At the r2SCAN level, zirconium interstitial in amorphous HfO2 (q = +4, ensemble mean over amorphous models, lowest-energy site in each) (remark: this method missed its lab check; a learned potential made the glass) shows a distance between Zr and the closest atom of 2.01 angstrom.